Within DD-r2SCAN, Na on Hf's site in monoclinic HfO2 [P21/c] (net spin 1 μB at charge -2 and 0 μB at charge -3) (remark: one charge is never the lowest (negative U); the carrier changes its orbital on the way; the host also self-traps holes; such barriers missed their lab check, and real ones can be far lower) is found to have a Marcus barrier for valence-band hole capture by the -3 charge state of 0.02 eV.

Substitutional platinum paired with substitutional tin in diamond cubic Si [Fd-3m, no. 227] (net spin 0 μB at charge +2 and 1 μB at charge +1) was studied in DFT (r2SCAN) (remark: one charge would lose its carrier to a band; such barriers missed their lab check, and real ones can be far lower), where its activation barrier for capture of an electron at charge +2, Marcus model equals 1.63 eV, its ΔE<sub>b</sub> for hole capture, q = +1 (classical, from potential energy curves along the configuration coordinate) equals 0.07 eV and its Marcus barrier for valence-band hole capture by the +1 charge state equals 0.07 eV.

Within HISS, a vacancy of Ga in wurtzite GaN [P63mc] (net spin 3 μB at charge 0 and 2 μB at charge -1) (remark: the spin is unsure; such barriers missed their lab check, and real ones can be far lower) is found to have an activation barrier for capture of an electron at charge 0, Marcus model of 0.83 eV and a Marcus barrier for valence-band hole capture by the -1 charge state of 0.47 eV.

Within HISS, germanium incorporated on the silicon sublattice paired with a missing nitrogen atom in beta-Si<sub>3</sub>N<sub>4</sub> (on the N site with 3 Si neighbours at a mean 1.74 Å, net spin 0 μB at charge -1 and 1 μB at charge -2, in a metastable form at charge -1) (remark: such barriers missed their lab check, and real ones can be far lower) is found to have an activation barrier for capture of an electron at charge -1, Marcus model of 0.01 eV.